Simulation summary

At the r2SCAN+rVV10 with HSE06 band edges level, the Se<sub>Zn</sub> defect in Zn<sub>4</sub>TeSe<sub>3</sub> in R3m, No. 160 (at (0, 0, 0.49), Wyckoff 3a) (remark: further charges may be stable) shows a zero phonon line (hole capture at charge -1) of 0.90 eV, a relaxation energy (hole capture at charge -1) of 0.82 eV, a mean phonon energy (hole capture at charge -1) of 13 meV, a lower bound on the Huang Rhys factor (hole capture at charge -1) of 65.1 and a classical barrier to nonradiative capture (hole capture at charge -1) of 0.00 eV.
At the HSE06 level, a random solid solution of Sn<sub>0.929</sub>Zr<sub>0.071</sub>O<sub>2</sub> in P4<sub>2</sub>/mnm, No. 136 shows a calculated band gap of 3.1 eV.
At the r2SCAN+rVV10 with HSE06 band edges level, the Br<sub>Se</sub> defect in silicon(IV) selenide (SiSe<sub>2</sub>) in P2<sub>1</sub>/c, No. 14 (lattice site 4e (0.49, 0.19, 0.73), growth environment where the defect forms most readily) shows a formation energy with Fermi level in mid gap of 1.33 eV.
According to DD-RSH-CAM, F on O's site in α-GaPO4 in P3121 (site 6c at 0.13 0.73 0.8) has a transition level above valence band (+1/-1) of 6.74 eV and a transition level below conduction band (+1/-1) of 2.79 eV.
According to DD-RSH-CAM, interstitial O in RbNa2BO3 in Pmmn (remark: further charges may be stable) has a transition level above valence band (0/-1) of 4.42 eV, a transition level below conduction band (0/-1) of 3.19 eV, a transition level above valence band (-1/-2) of 5.40 eV and a transition level below conduction band (-1/-2) of 2.21 eV.
According to r2SCAN, the (10-11) surface of alpha-Sr3(PO4)2 in R-3m (ending in half a plane of Sr over Sr and O) has a filled surface states above valence top of 0.29 eV and a tensile surface stress averaged over directions of 0.6 N/m.
At the HSE06 level, the (Zr<sub>In</sub> + Va<sub>In</sub>) complex in cubic indium sesquioxide shows a net spin moment (charge -2) of 0 μB.
At the r2SCAN+rVV10 with HSE06 band edges level, Si on Al's site in chalcopyrite InAlAs2 in I-42d (in the growth that favours it most) shows a formation energy with Fermi level in mid gap of 0.23 eV.
According to r2SCAN with HSE06 band edges, the Eu<sub>Mg</sub> defect in magnesium selenite (MgSeO<sub>3</sub>) in Pnma, No. 62 (in the growth regime where the defect forms most readily) (remark: further charges may be stable) has a formation energy with Fermi level at valence band top (charge +1) of -0.89 eV, a formation energy with Fermi level at valence band top (charge 0) of 1.50 eV, a formation energy with Fermi level at valence band top (charge -1) of 6.02 eV and a formation energy with Fermi level at valence band top (charge -2) of 9.72 eV.
According to r2SCAN+rVV10 with HSE06 band edges, the Ba<sub>i</sub> defect in Ba<sub>5</sub>Se<sub>4</sub>S in Immm, No. 71 (remark: further charges may be stable) has a unpaired electrons (charge +2) of 0.00 and a unpaired electrons (charge +1) of 1.
At the r2SCAN+rVV10 with HSE06 band edges level, the F<sub>Cl</sub> defect in AuSeO<sub>3</sub>Cl in P-1, No. 2 (2i site at (0.27, 0.2, 0.43), in equilibrium with the host's decomposition products) shows a formation energy with Fermi level in mid gap of 0.36 eV.
According to r2SCAN with HSE06 band edges, the O<sub>i</sub> defect in Pd<sub>2</sub>La<sub>2</sub>O<sub>5</sub> in P4<sub>2</sub>/m, No. 84 (remark: further charges may be stable) has a zero phonon line (hole capture at charge -1) of 1.83 eV, a relaxation energy (hole capture at charge -1) of 0.56 eV, a mean phonon energy (hole capture at charge -1) of 55 meV, a lower bound on the Huang Rhys factor (hole capture at charge -1) of 10.2, a classical barrier to nonradiative capture (hole capture at charge -1) of 0.72 eV and an emission peak if radiative (hole capture at charge -1) of 1.27 eV.